Simulation summary

Compound, System, Theory, Result
third activated complex of the reaction in which an aqueous H2F3⁻ ion breaks the silicon–nitrogen bond of the SiCN model compound Si(CH3)(NH2)2-NHSiH3, "3 further explicit waters, etchant at 1 mol/L, associative path; at this point: Si-F forms", B3LYP-D4/C-PCM, Si-N distance (bond to the leaving group) 1.767 Å; magnitude of the imaginary frequency 126 cm-1; Si-F distance (forming bond) 2.514 Å; angle between the forming bond and the bond to the leaving group 164 degrees
corundum (Al2O3), "pair made of a substitutional C impurity at the Al site and a substitutional Ge impurity at the Al site, charge +1, spin 1/2, about C3 symmetry, nucleus: Al with 6 O at 1.82 to 2.16 Å, 2.99 Å from the atom with the most spin, mean of 3 alike", r²SCAN on HSE06 geometries, quadrupole coupling eQVzz/h of ²⁷Al 4.82 MHz; net spin on the atom (in its Voronoi cell) 0.003 electrons